non-crystalline AlF3, reaction Al* + 3 F* + 3 CH4(g) → Al vacancy + Al(CH3)3(g) + 3 HF(g) at a top Al atom (originally bonded to 5 F), 1.39 nm² cell
functional: ωB97M-V//r²SCAN+rVV10
remark: r2SCAN+rVV10 missed its lab check on which materials etch; one site of one small amorphous model
overall reaction energy per atom removed: 9.98 eV

ZnF2(110) with one added ZnF2 unit, reaction Zn* + 2 F* + 2 Al(CH3)3(g) → Zn(CH3)2(g) + 2 AlF(CH3)2(g) at the added Zn atom (originally bonded to 5 F), 1.65 nm² cell
functional: r²SCAN+rVV10
remark: this method missed its lab check on which materials etch
overall reaction energy per atom removed: 0.02 eV

(100) facet of HfF4, reaction Hf* + 4 F* + H(Me2amd)(g) → Hf vacancy + HfF3(Me2amd)(g) + HF(g) (Me2amd = N,N'-dimethylacetamidinate) at a top Hf atom (originally bonded to 6 F), 1.52 nm² cell
functional: HSE06-D3(BJ)//r²SCAN+rVV10
remark: r2SCAN+rVV10 missed its lab check on which materials etch
overall reaction energy per atom removed: 3.36 eV

bulk NiO (Fm-3m), etch reaction NiO(s) + 2 Hacac(g) → Ni(acac)2(g) + H2O(g)
functional: r²SCAN+rVV10
remark: another spin state is close in energy
overall reaction energy per atom removed: 0.39 eV